We ran DFT-PBEsol on the (0 0 1) surface of ZrAs2 [Pnma, #62] (9.0 Å thin film) and found that its surface energy is 1.5 J/m2.

When the (100) surface of CaC2-type LuC2 [I4/mmm] (8.8 Å film) is calculated with DFT (r2SCAN), the surface energy is 1.4 J/m2.

We ran DFT (r2SCAN) on the (0 1 0) surface of ordered Ga0.75In0.25N [Cm, #8] (8.3 Å thin film) (remark: doubtful: it includes the strain energy of another functional's geometry) and found that its surface energy is 1.6 J/m2.

When the (11-20) surface of PtAs2 [P-3m1, #164] (9.0 Å thin film) is calculated with PW91 (remark: doubtful: it includes the strain energy of another functional's geometry), the surface energy is 0.7 J/m2.

When the (11-20) surface of CoAg [P-6m2, #187] (6.7 Å thin film) is calculated with DFT-PBEsol, the surface energy is 1.3 J/m2.

When the (0 1 0) surface of CoPdNi2 [C2/m, #12] (3.9 Å thin film) is calculated with MACE-MPA-0 (machine-learned potential), the surface energy is 2.0 J/m2.

When the (1 0 0) surface of NaMnP [P4/nmm, #129] (9.4 Å thin film) is calculated with PET-OMat-S (machine-learned potential), the surface energy is 0.9 J/m2.

We ran DFT-PBE on the (10-10) surface of TlBiTe2 [R-3m, #166] (5.3 Å thin film) and found that its surface energy is 0.2 J/m2.